Simulation summary

At the DFT-r2SCAN level, KHC3O2 in P2_1/c, no. 14 (at a temperature of 300 K) shows a phonon thermal conductivity in the b direction inside one 100 nm grain of 0.88 W/m·K. At the r²SCAN+rVV10 level, BaIrSb in P213 shows an Ir quadrupolar coupling magnitude of 483 MHz and a highest-frequency Ir NQR line of 242 MHz. At the DFT-r2SCAN level, the 197Au Mössbauer spectrum of Pt3AuB in C2/m shows a gold quadrupole splitting Δ of 1.24 mm/s, a principal EFG component Vzz at the Au site of 11.7 ×10²¹ V/m² and a η of the EFG at Au of 0.00. According to r²SCAN with HSE06 band edges, TiSb/AlGaAs2(001) (remark: this method failed its lab check) has a Schottky barrier Φn of 0.84 eV and a Schottky barrier Φp of 0.90 eV.